SnIn4GeSi2O14 [#8] by LAK (remark: doubtful: it includes the strain energy of another functional's geometry) => excess enthalpy over a mechanical mixture of Cm In2GeSiO7 and Cm In2SnSiO7 10.07 meV/atom